First-principles data

1. hexagonal BN, antisite B on the N sublattice next to a N vacancy (B_N–V_N), experimental lattice parameters, q = 0, S = 1/2, approximately Cs symmetry: hybrid DFT (HSE06) spin population summed over all B atoms 0.83 electrons, spin population summed over all N atoms 0.17 electrons